Computed values

Q: What does PBEsol+D3(BJ) give for BiSbSTe2 (R3m) (remark: doubtful: it includes the strain energy of another functional's geometry)?
A: The formation energy is -0.05 eV per atom.

Q: What does SCAN give for O6 Ru1 Sn1 Sr2 (I4/m, No. 87) (remark: doubtful: it includes the strain energy of another functional's geometry)?
A: The formation energy is -2.24 eV per atom.

Q: What does DFT-LDA give for Ba2 O6 Pb1 Ti1 (P4/mmm, No. 123) (remark: doubtful: it includes the strain energy of another functional's geometry)?
A: The formation energy is -2.74 eV per atom.

Task: estimate the MS2 result for ScBN2 (P4/mmm) (remark: doubtful: it includes the strain energy of another functional's geometry).
Answer: formation energy 0.09 eV per atom

Q: What does DFT (PBE) give for CdBeSSe (P3m1)?
A: The formation energy is -0.57 eV per atom.

Task: estimate the PET-OMAD-S (machine-learned potential) result for Mo3AlC2 (P63/mmc).
Answer: formation energy -0.13 eV per atom

Task: estimate the DFT (PBE) result for Mg1 Pb3 S2 Se2 (Cm, No. 8) (remark: doubtful: it includes the strain energy of another functional's geometry).
Answer: formation energy -0.71 eV per atom

Q: What does DFT (PBE) give for Cs2 N2 O1 Zn3 (P6/mmm, No. 191)?
A: The formation energy is 0.01 eV per atom.